Compound	Space group	Functional	Net magnetic moment [μB per atom]
Cs3AlBi2	Pbca	r²SCAN+rVV10	0.0
Hf2B2Bi	P-6m2	DFT (r2SCAN)	0.0
alpha-Al2S3	P6_1	DFT (r2SCAN)	0.0
NbO2	C2/m	r²SCAN+rVV10	0.0
Fe3Al2Si3	P-4n2	DFT (r2SCAN)	0.0
Au3Si2	R-3c	DFT (r2SCAN)	0.0
MoO3	Pbcm	r²SCAN+U	0.0
Hf2Ti3GeO12	P-1	DFT (r2SCAN)	0.0